{"formula": "Si_2O≡Si dangling bond near the Si(001)/HfO2 interface", "case": "0.4 Å into the Si from interface 1, the upper (001) face of Si against HfO2, total charge 0, reaction: Si• + HCl → Si-Cl + H", "xc": "LC-ωPBE", "remark": "one path at one site in one model; the released atom ends up bonded, not free; an end point may not be fully relaxed; more than one step, with one saddle converged; r2SCAN's zero-point terms may not suit the hybrids; not checked against measurements", "energy of the transition state relative to the neutral dangling bond alone and HCl in the gas [eV]": 1.52}